First-principles data

According to r²SCAN, Y₂Pt₂Ge [C2/c] has a plasma frequency of 2.71 eV, a rms Fermi velocity of 3.20 ×10⁵ m/s, a resistivity times mean free path of 24.2 ×10⁻¹⁶ Ω m², a lowest plasma frequency of 2.12 eV, a highest plasma frequency of 3.37 eV and a resistivity times mean free path along best axis of 16.3 ×10⁻¹⁶ Ω m².

At the r²SCAN+rVV10 level, Hf₃TeCl₇ [Cm] shows a nearest neighbours (Hf–Cl) of 2.49 Å and a nearest neighbours (Hf–Te) of 2.75 Å.

At the r²SCAN level, YbCu₂Si₂ [I4/mmm] shows an interband ε2 (3 eV) of 11 and an interband ε2 (5 eV) of 8.7.

At the r²SCAN level, Ba₂NiCoN₂ [Pmmm] shows an electrons per atom (filled shells, Ba 5p) of 6.0, a band centre from the Fermi level (filled shells, Ba 5p) of -13.12 eV, an electrons per atom (filled shells, Ni 3d) of 8.7, a band centre from the Fermi level (filled shells, Ni 3d) of -2.05 eV, an electrons per atom (filled shells, Co 3d) of 7.7 and a band centre from the Fermi level (filled shells, Co 3d) of -1.92 eV.